Relaxed structures from a DFT study of the reaction O-H* + (O)2Ta(NMe2)3* → (O)3Ta(NMe2)2* + HNMe2 (later ligand exchange; following O-H* + Ta(NMe2)5 → O-Ta(NMe2)4* + HNMe2 and then O-H* + O-Ta(NMe2)4* → (O)2Ta(NMe2)3* + HNMe2; the grafted Ta is bonded to two O of the surface) on amorphous SiO2 with 4.1 OH per nm²

They can include metastable forms, forms that only their symmetry keeps from distorting, and reference structures, such as a clean host or a free molecule. Many lattices were held, and may come from another functional. Learned potentials proposed many of the starting structures, and made any amorphous part.

A slab (4 C, 21 H, 2 N, 60 O, 29 Si and 1 Ta atoms), relaxed in r2SCAN+rVV10 with the first 34 atoms held:
117
Lattice="12.0481 0 0 -0.1842 12.0409 0 0 0 27.5" pbc="T T F"
H 6.495 8.504 6
H 1.397 2.37 6.221
H 5.891 4.253 6.189
H 11.44 11.547 6.236
O 0.269 11.59 6.618
O 0.771 2.226 6.933
O 8.161 3.645 7.092
H 10.634 4.226 7.212
Si 6.606 3.958 7.436
Si 6.571 8.685 7.449
Si 0.771 0.764 7.654
O 7.192 10.182 7.744
H 2.94 4.14 7.884
Si 9.444 3.98 8.027
O 5.941 2.668 8.148
O 7.549 7.546 8.092
O 5.076 8.57 8.086
O 2.237 0.405 8.21
O 6.488 5.182 8.481
O 9.145 0.083 8.704
O 11.695 0.874 8.784
O 9.067 5.368 8.81
O 3.884 10.753 8.875
O 9.703 2.679 8.951
Si 7.654 6.183 8.968
Si 7.948 10.878 9
Si 3.326 0.06 9.346
Si 10.2 1.178 9.301
Si 4.285 9.267 9.312
O 8.806 9.659 9.647
O 2.968 8.441 9.835
O 6.863 11.426 10.101
O 5.329 9.28 10.562
O 2.308 11.819 10.685
Si 3.011 4.295 9.331
O 3.008 5.891 9.46
O 4.472 1.163 9.66
Si 5.364 2.516 9.67
O 4.382 3.748 9.992
O 1.803 3.592 10.157
O 7.3 6.454 10.515
Si 2.853 7.02 10.574
O 6.522 2.619 10.818
O 10.332 1.091 10.905
Si 9.203 9.48 11.213
O 1.41 6.79 11.281
O 11.722 3.269 11.549
O 10.684 10.013 11.494
O 4.141 7.022 11.576
Si 1.292 3.309 11.672
O 9.01 7.967 11.713
Si 7.095 11.482 11.707
O 9.027 3.173 11.784
Si 10.441 2.36 11.919
Si 7.666 7.087 11.945
Si 4.97 8.395 11.915
Si 7.593 2.434 12.026
Si 2.01 0.281 12.143
O 7.932 0.856 12.083
O 8.178 10.36 12.106
O 1.955 1.918 12.224
O 0.327 11.801 12.375
O 6.412 7.97 12.512
O 1.683 4.573 12.649
Si 1.163 6.124 12.747
O 5.844 11.272 12.705
Si 11.421 10.589 12.813
O 3.966 9.237 12.857
O 7.995 5.96 13.039
O 11.697 6.162 13.334
O 2.76 11.611 13.266
O 10.712 1.828 13.408
O 0.227 9.33 13.359
O 7.104 2.775 13.539
O 1.95 7.173 13.724
O 10.35 11.229 13.875
Si 3.367 10.265 13.96
H 7.939 10.194 14.297
Si 1.153 8.458 14.369
Si 5.959 11.241 14.361
Si 10.309 0.693 14.487
H 3.827 5.05 14.572
Si 8.399 6.068 14.607
O 9.675 7.064 14.753
O 6.216 0.714 14.891
O 8.78 1.029 14.891
Si 7.37 1.835 14.871
Si 11.215 6.565 14.865
O 2.277 9.49 14.888
O 7.167 10.303 14.863
O 4.568 10.674 14.94
H 4.851 6.448 14.998
O 8.723 4.616 15.273
C 4.256 5.629 15.401
O 0.121 7.771 15.421
O 7.118 6.405 15.545
O 11.294 0.763 15.77
H 10.535 4.749 15.813
O 11.341 5.296 15.863
H 3.423 6.045 15.982
H 3.857 3.063 16.102
H 11.383 1.608 16.218
O 7.176 2.727 16.197
N 5.08 4.787 16.252
Ta 7.024 4.633 16.429
C 4.307 3.708 16.869
H 4.934 3.08 17.508
H 3.503 4.132 17.483
H 9.232 3.882 18.038
N 7.406 4.902 18.318
C 8.691 4.428 18.818
H 5.67 5.927 18.89
H 9.321 5.263 19.146
C 6.626 5.616 19.312
H 8.545 3.742 19.663
H 7.16 6.512 19.654
H 6.436 4.977 20.186

A slab (4 C, 21 H, 2 N, 60 O, 29 Si and 1 Ta atoms), relaxed in r2SCAN+rVV10 with the first 34 atoms held:
117
Lattice="12.0481 0 0 -0.1842 12.0409 0 0 0 27.5" pbc="T T F"
H 6.495 8.504 6
H 1.397 2.37 6.221
H 5.891 4.253 6.189
H 11.44 11.547 6.236
O 0.269 11.59 6.618
O 0.771 2.226 6.933
O 8.161 3.645 7.092
H 10.634 4.226 7.212
Si 6.606 3.958 7.436
Si 6.571 8.685 7.449
Si 0.771 0.764 7.654
O 7.192 10.182 7.744
H 2.94 4.14 7.884
Si 9.444 3.98 8.027
O 5.941 2.668 8.148
O 7.549 7.546 8.092
O 5.076 8.57 8.086
O 2.237 0.405 8.21
O 6.488 5.182 8.481
O 9.145 0.083 8.704
O 11.695 0.874 8.784
O 9.067 5.368 8.81
O 3.884 10.753 8.875
O 9.703 2.679 8.951
Si 7.654 6.183 8.968
Si 7.948 10.878 9
Si 3.326 0.06 9.346
Si 10.2 1.178 9.301
Si 4.285 9.267 9.312
O 8.806 9.659 9.647
O 2.968 8.441 9.835
O 6.863 11.426 10.101
O 5.329 9.28 10.562
O 2.308 11.819 10.685
Si 3.012 4.295 9.33
O 3.01 5.891 9.458
O 4.472 1.163 9.659
Si 5.364 2.516 9.67
O 4.382 3.748 9.992
O 1.804 3.591 10.156
O 7.301 6.453 10.515
Si 2.853 7.019 10.572
O 6.523 2.617 10.817
O 10.332 1.093 10.905
Si 9.202 9.483 11.213
O 1.407 6.787 11.274
O 11.723 3.27 11.548
O 10.681 10.02 11.498
O 4.141 7.022 11.575
Si 1.293 3.309 11.671
O 9.013 7.969 11.712
Si 7.093 11.484 11.707
O 9.026 3.174 11.785
Si 10.441 2.362 11.919
Si 7.67 7.087 11.944
Si 4.972 8.394 11.915
Si 7.592 2.435 12.027
Si 2.012 0.281 12.144
O 7.933 0.856 12.085
O 8.173 10.358 12.106
O 1.956 1.918 12.223
O 0.33 11.8 12.381
O 6.414 7.967 12.511
O 1.685 4.575 12.646
Si 1.16 6.125 12.741
O 5.841 11.277 12.705
Si 11.415 10.596 12.819
O 3.969 9.235 12.858
O 8.008 5.96 13.035
O 11.697 6.158 13.334
O 2.765 11.612 13.265
O 10.712 1.832 13.41
O 0.212 9.332 13.369
O 7.097 2.78 13.537
O 1.947 7.18 13.712
O 10.344 11.239 13.877
Si 3.37 10.265 13.959
H 3.924 5.022 14.333
H 7.921 10.176 14.265
Si 1.149 8.46 14.368
Si 5.959 11.246 14.361
Si 10.302 0.702 14.491
Si 8.399 6.079 14.607
H 4.88 6.438 14.849
O 9.679 7.068 14.759
O 6.212 0.718 14.893
O 8.775 1.045 14.894
Si 7.361 1.845 14.875
Si 11.218 6.561 14.866
O 2.275 9.491 14.884
O 7.175 10.315 14.858
O 4.569 10.673 14.941
C 4.274 5.603 15.197
O 8.706 4.629 15.286
O 0.129 7.762 15.424
O 7.105 6.428 15.521
H 3.389 5.995 15.714
O 11.285 0.771 15.776
H 10.527 4.749 15.818
H 3.877 3.019 15.881
O 11.338 5.291 15.862
N 5.046 4.772 16.107
H 11.363 1.614 16.227
O 7.158 2.741 16.197
Ta 6.976 4.651 16.394
C 4.242 3.688 16.671
H 3.377 4.106 17.201
H 4.821 3.086 17.377
H 9.159 4.08 18.144
N 7.247 4.963 18.295
H 5.415 5.882 18.74
C 8.54 4.617 18.871
H 9.089 5.516 19.181
C 6.374 5.671 19.215
H 6.824 6.624 19.52
H 8.411 3.966 19.745
H 6.198 5.07 20.117
